With r²SCAN ΔSCF, we obtain for C_{Al} in alpha-aluminum(III) oxide (charge -1, atom: Al with 6 O at 1.87 to 2.18 Å and 1 C at 2.10 Å, 2.1 Å from the defect) (remark: such values missed their lab check, which had only other elements) an Al 2p core-electron binding energy shift (ΔCEBE) relative to the pristine lattice of -0.41 eV, an initial-state contribution to the Al 2p core-level shift relative to the perfect crystal of -0.25 eV and a final-state relaxation contribution to the Al 2p BE shift from the perfect-lattice value of -0.16 eV.